Simulation summary

r2SCAN+rVV10 with independent particles and r2SCAN+rVV10's gap, at long wavelengths gives monoclinic Cl3ScY in C2/m, monoclinic (gap: own, wavelength: 1550, thickness: 500) a long-wave refractive index by independent particles of 2.89 and a long-wave birefringence by independent particles of 0.232. Boltzmann equation in PET-MAD, on a structure that the potential relaxed and DFT didn't predicts that hexagonal N2TeZr2 in P63/mmc, hexagonal (temperature: 300) has a share of the lattice thermal conductivity that is tunnelling between modes at 300 K by the Boltzmann equation in a learned potential of 1 %, a share of the heat-carrying phonons' scattering that is by four-phonon collisions at 300 K by the Boltzmann equation in a learned potential of 5 % and a free path beyond which half of the heat is carried at 300 K by the Boltzmann equation in a learned potential of 35.1 nm.